DFT results

Within GGA-PBEsol, SnSi6 [Cm] is found to have a unit-cell edge length a of 6.833 Å, a unit-cell parameter b of 3.945 Å and a length of lattice vector c of 22.79 Å.
A neutral O-site vacancy (site 2 of 4) in orthorhombic magnesium iron chromium oxide (MgFeCr4O8) [Imm2, no. 44] (supercell size: 28 atoms) was studied in HSEsol, where its cell spin magnetic moment equals 8 μB and its maximum local spin moment equals 3.451 μB.
A neutral Al-on-Sb antisite defect (site 2 of 5) in triclinic Ga5AlPSb5 [P1, no. 1] (supercell size: 24 atoms) was studied in HSE, where its calculated HOMO-LUMO gap equals 0.000 eV.
An atomically thin sheet of monoclinic In5GaTeSe5 [Cm, no. 8] (2-layer-thick film) was studied in r2SCAN+D3(BJ), where its cleaving energy equals 0.26 J/m2.
Within r²SCAN, a neutral S-site vacancy in triclinic Pb6S2Se3Te [P-1, no. 2] (36-atom supercell, elemental reference states) is found to have a defect formation enthalpy ΔH_f of 2.48 eV.
A neutral Cu interstitial in Si4C [Imm2] (30-atom cell, C-rich) was studied in MACE-MPA-0 (machine-learned potential) (remark: doubtful: it relaxed to a cell whose proportions differ from the given one's by over 8%), where its defect formation enthalpy ΔH_f equals 1.63 eV.
Y substituting for Hf in a sheet of HfTeSe4 (16.7% Y) was studied in r2SCAN+D3(BJ) (remark: doubtful), where its vacuum work function equals 6.06 eV.
Within r2SCAN+SOC, a substitutional Cd impurity at the Mg site (next to 3 In, 3 Ir, 4 Mg and 1 Ni) in hexagonal intermetallic Mg4IrNiIn2 [P-6m2, no. 187] (1/16 substitution) (remark: doubtful: it includes the strain energy of another functional's geometry) is found to have a substitutional energy of 0.26 eV.
A substitutional Hg impurity at the Al site in antiperovskite Y3AlC (1/8 substitution) was studied in r²SCAN, where its unit-cell edge length a equals 4.889 Å, its ⟨d⟩ from the doped site to its 12 NNs equals 3.457 Å and its relative change in volume per atom equals 0.088 %.
tetragonal intermetallic NiPdAuZn3 [I4/mmm, no. 139] was studied in SG4, where its average volume per atom equals 13.5 Å³/atom.
A neutral Ba-site vacancy in monoclinic barium lutetium bismuth oxide (Ba2LuBiO6) [C2/m, no. 12] (30-atom supercell, elemental reference states) was studied in GGA-PBEsol, where its defect formation enthalpy ΔH_f equals 9.07 eV.
the monoclinic intermetallic YIr3 (100) surface [C2/m, no. 12] (4.3 Å thin film) was studied in HSE, where its DOS within ~0.2 eV of E_F equals 0.710 states/eV per atom.